First-principles data

Compound & Symmetry & Theory & Remark & Magnetic moment [μB per atom] \\
\hline
Li6Mn3O2F8 & Pm & r2SCAN+U & - & 0.00 \\
RhPdBi4 & P4/mmm & DFT-r2SCAN & - & 0.00 \\
monoclinic B$_2$TeO$_5$ & C2 & DFT-r2SCAN & - & 0.00 \\
tetragonal LiNi$_2$Ga & I4/mmm & DFT-PBE & - & 0.00 \\
tetragonal ordered Ta$_{0.5}$Nb$_{0.5}$N & I$\bar{4}$2m & DFT-PBEsol & - & 0.00 \\
orthorhombic CsBaLuTe$_3$ & Cmcm & DFT-PBE & - & 0.00 \\
CsCl-type GdAg & - & DFT-r2SCAN & - & 0.00 \\
monoclinic K$_2$LiCrI$_6$ & C2/m & r2SCAN+rVV10 & the magnetic order is undecided & 0.31 \\